{"formula": "Zr2Ag", "sg": "I4/mmm", "case": "(001) surface, 6.1 Å film", "xc": "PBE", "surface energy per unit area [J m-2]": 2.29}
{"formula": "2H-zinc sulfide(11-20) slab", "case": "slab thickness = 5.8 Å", "xc": "LDA", "remark": "doubtful: it includes the strain energy of another functional's geometry", "surface energy per unit area [J m-2]": 0.61}
{"formula": "KO3Br(11-20) slab", "sg": "R3m", "case": "slab thickness = 12.1 Å", "xc": "PET-OMat-S (machine-learned potential)", "surface energy per unit area [J m-2]": 0.10}
{"formula": "tetragonal BaFe2As2", "sg": "I4/mmm", "case": "(101) surface, 3.8 Å film", "xc": "r2SCAN", "remark": "doubtful: it includes the strain energy of another functional's geometry", "surface energy per unit area [J m-2]": 1.20}
{"formula": "monoclinic KO3Cl(010) slab", "sg": "P2_1/m", "case": "slab thickness = 8.4 Å", "xc": "PBEsol", "surface energy per unit area [J m-2]": 0.18}
{"formula": "rock-salt HfC", "sg": "Fm-3m", "case": "(001) surface, 11.6 Å film", "xc": "PET-OMat-S (machine-learned potential)", "surface energy per unit area [J m-2]": 1.73, "lab value": "HfC (phase not stated): mean surface energy 2.13 J/m² (1723 K, multiphase equilibrium)"}
{"formula": "CaF2-type cobalt disilicide(110) slab", "case": "slab thickness = 3.8 Å", "xc": "PBE", "remark": "doubtful: it includes the strain energy of another functional's geometry", "surface energy per unit area [J m-2]": 1.66}
{"formula": "CrB-type nickel monoboride(001) slab", "case": "slab thickness = 8.9 Å", "xc": "r2SCAN", "remark": "doubtful: it includes the strain energy of another functional's geometry", "surface energy per unit area [J m-2]": 2.66}
{"formula": "nickel selenide(11-20) slab", "sg": "R3m", "case": "slab thickness = 19.7 Å", "xc": "SevenNet-0 (machine-learned potential)", "surface energy per unit area [J m-2]": 0.27}
{"formula": "W2Mo(001) slab", "sg": "Fmmm", "case": "slab thickness = 13.5 Å", "xc": "PBE", "surface energy per unit area [J m-2]": 3.21}
{"formula": "ordered AlP0.5Sb0.5(11-20) slab", "sg": "R3m", "case": "slab thickness = 16.6 Å", "xc": "PBEsol", "remark": "doubtful: it includes the strain energy of another functional's geometry", "surface energy per unit area [J m-2]": 0.61}
{"formula": "CaAl2Si2-type BaCd2As2(10-11) slab", "case": "slab thickness = 13.9 Å", "xc": "PBEsol", "surface energy per unit area [J m-2]": 0.71}
{"formula": "alpha-quartz SiO2", "sg": "P3121", "case": "(10-10) surface, 15.9 Å film", "xc": "non-SCC DFTB (tight binding)", "surface energy per unit area [J m-2]": 1.34, "lab value": "surface energy 1.03 J/m² (quartz, single crystal, (10-10) face, fracture surface energy, may include dissipation, double cantilever beam cleavage)"}
{"formula": "zincblende tantalum carbide(110) slab", "case": "slab thickness = 13.6 Å", "xc": "PBEsol", "surface energy per unit area [J m-2]": 2.45, "lab value": "TaC (phase not stated): mean surface energy 1.29 J/m² (1373 K)"}
{"formula": "WMo2(010) slab", "sg": "Cmmm", "case": "slab thickness = 6.7 Å", "xc": "EAM (force field)", "surface energy per unit area [J m-2]": 2.46}
{"formula": "CsCl-type SiCo(110) slab", "case": "slab thickness = 9.8 Å", "xc": "PBEsol", "remark": "doubtful: it includes the strain energy of another functional's geometry", "surface energy per unit area [J m-2]": 1.24}